Computed values

intergranular diffusion of tantalum along the Σ3(112)[1$\bar{1}$0] symmetrical tilt boundary of bcc molybdenum / RPBE (remark: the same calculation in r2SCAN missed its lab check) / activation energy Q for diffusion parallel to [1$\bar{1}$0], incl. any defect formation 3.74 eV / activation energy Q for diffusion parallel to [11$\bar{1}$], incl. any defect formation 3.62 eV / activation energy difference relative to bulk diffusion, along the easiest direction -0.40 eV / activation energy in the easiest direction minus the bulk value, plus the segregation energy -0.36 eV